Calculated properties

crystal	symmetry	experimental value	method	distance to the convex hull [meV atom⁻¹]	volumetric mass density [g/cm3]	heat of formation with spin-orbit effects included [eV atom⁻¹]
Fe3H6O14PPbS	R3m	density 4.295 g/cm³ (corkite)	r2SCAN+U	0.0	4.28	-1.610